amorphous SiO₂ with a surface OH density of 4.1 nm⁻², band of the antisymmetric C-H stretch of CH2 bonded to two C (one mode per cell) at the reacting site before the step O-H* + O-Ru(EtCp)* → (O)2Ru* + EtCpH (earlier: Ru(EtCp)(dmpd) binds at O-H and loses dmpd as Hdmpd; dmpd = 2,4-dimethylpentadienyl), cell area 1.5 nm²; r2SCAN+rVV10 (remark: not checked against measurements; one small patch, and a learned potential made the glass); infrared band strength per cell for out-of-plane polarisation: 0.7 km/mol